Simulation summary

We ran DFT-HSE06 on Co2VSi2 (I4/mmm) (remark: doubtful: a missing or small moment may come from starting with too little spin, or none) and found that its single-crystal elastic constant C33 is 405.4 GPa and its single-crystal elastic constant C44 is 64.04 GPa.

We ran DFT (LDA) on KTlBiH (P3m1) and found that its single-crystal elastic constant C33 is 18.13 GPa, its single-crystal elastic constant C44 is 13.13 GPa, its Hill-averaged Poisson ratio is 0.256, its polycrystalline P-wave velocity is 2.371 km s⁻¹, its S-wave velocity of the polycrystalline material is 1.358 km s⁻¹ and its Debye temperature from elastic wave velocities is 149.4 K.

We ran DFT-HSE06 on Sn2BO3Br (P321) (on the lattice of Pb2BO3Br) and found that its single-crystal elastic constant C33 is 30.93 GPa, its single-crystal elastic constant C44 is 8.32 GPa, its Hill-averaged Poisson ratio is 0.292, its polycrystalline P-wave velocity is 3.147 km s⁻¹, its S-wave velocity of the polycrystalline material is 1.705 km s⁻¹ and its Debye temperature from elastic wave velocities is 204.7 K.

We ran rVV10 on ordered GeS0.5Se0.5 (R3m) and found that its single-crystal elastic constant C33 is 31.40 GPa, its single-crystal elastic constant C44 is 10.04 GPa and its Hill-averaged Poisson ratio is 0.330.

When ordered Hf0.5Ti1.5CN (R-3m) is calculated with DFT-PBEsol, the single-crystal elastic constant C33 is 513.5 GPa, the single-crystal elastic constant C44 is 208.1 GPa, the Hill-averaged Poisson ratio is 0.210, the polycrystalline P-wave velocity is 8.383 km s⁻¹, the S-wave velocity of the polycrystalline material is 5.080 km s⁻¹ and the Debye temperature from elastic wave velocities is 771.1 K.

We ran DFT-PBEsol on ordered Hf0.5Ti0.5NiGe2 (P4mm) and found that its single-crystal elastic constant C33 is 198.1 GPa, its single-crystal elastic constant C44 is 94.09 GPa, its Hill-averaged Poisson ratio is 0.268, its polycrystalline P-wave velocity is 5.168 km s⁻¹, its S-wave velocity of the polycrystalline material is 2.909 km s⁻¹ and its Debye temperature from elastic wave velocities is 392.1 K.

When PoAsBr (P3m1) is calculated with r²SCAN+D3(BJ), the single-crystal elastic constant C33 is 47.68 GPa, the single-crystal elastic constant C44 is 22.98 GPa and the Hill-averaged Poisson ratio is 0.264.

We ran DFT-PBEsol on Sr2PtGe (R3m) and found that its single-crystal elastic constant C33 is 25.27 GPa, its single-crystal elastic constant C44 is 3.38 GPa and its Hill-averaged Poisson ratio is 0.319.